Formula & Space group & Case & Method & Remark & Result \\
\hline
ordered Cd$_{0.2}$Hg$_{0.2}$Zn$_{0.6}$S(11$\bar{2}$0) surface & R3m & film thickness 7.8 Å & PBEsol & - & average nearest-neighbour interatomic distance 2.316 Å; film thickness t from the outermost nuclear positions 6.759 Å; shortest interatomic contact 2.242 Å \\
tetragonal Ba122(100) surface & I4/mmm & film thickness 9.8 Å & PBEsol & doubtful & average nearest-neighbour interatomic distance 2.472 Å; film thickness t from the outermost nuclear positions 8.015 Å; shortest interatomic contact 2.218 Å \\
Al$_{2}$N$_{3}$Y(10$\bar{1}$0) surface & P$\bar{3}$m1 & film thickness 8.1 Å & PBE & - & average nearest-neighbour interatomic distance 1.942 Å; film thickness t from the outermost nuclear positions 6.766 Å; shortest interatomic contact 1.835 Å \\
Ba$_{2}$BiIn(110) surface & Amm2 & film thickness 3.6 Å & PBE & - & average nearest-neighbour interatomic distance 3.293 Å; film thickness t from the outermost nuclear positions 2.244 Å; shortest interatomic contact 2.990 Å \\
CuSnO2 & P4mm & sheet, 1 layer & PBE+D3(BJ) & - & average nearest-neighbour interatomic distance 2.024 Å; distance between the outermost atomic planes 1.554 Å; a-axis length 3.826 Å \\
PtTe2 & P-3m1 & (10-10) surface, 14.0 Å film & PBE & - & average nearest-neighbour interatomic distance 2.680 Å; film thickness t from the outermost nuclear positions 12.70 Å; shortest interatomic contact 2.660 Å \\
MoO$_{6}$TiZn(010) surface & Cm & film thickness 5.5 Å & LDA & - & average nearest-neighbour interatomic distance 1.812 Å; film thickness t from the outermost nuclear positions 5.864 Å; shortest interatomic contact 1.676 Å \\
PtSn$_{2}$Zn(11$\bar{2}$0) surface & P$\bar{3}$m1 & film thickness 4.4 Å & PBE & - & average nearest-neighbour interatomic distance 2.644 Å; film thickness t from the outermost nuclear positions 2.961 Å; shortest interatomic contact 2.616 Å \\
NbVAs4 & Cm & (010) surface, 10.1 Å film & PBE & - & average nearest-neighbour interatomic distance 2.536 Å; film thickness t from the outermost nuclear positions 8.581 Å; shortest interatomic contact 2.419 Å \\
β-copper pyrophosphate(110) surface & C2/m & film thickness 5.2 Å & PBE & - & average nearest-neighbour interatomic distance 1.616 Å; film thickness t from the outermost nuclear positions 3.948 Å; shortest interatomic contact 1.542 Å \\
ordered In$_{0.5}$Al$_{0.5}$N(11$\bar{2}$0) surface & P3m1 & film thickness 10.0 Å & PBE & - & average nearest-neighbour interatomic distance 1.933 Å; film thickness t from the outermost nuclear positions 8.768 Å; shortest interatomic contact 1.820 Å \\
Al$_{6}$CuNi$_{5}$(010) surface & Cmmm & film thickness 6.1 Å & PBEsol & - & average nearest-neighbour interatomic distance 2.443 Å; film thickness t from the outermost nuclear positions 4.290 Å; shortest interatomic contact 2.383 Å \\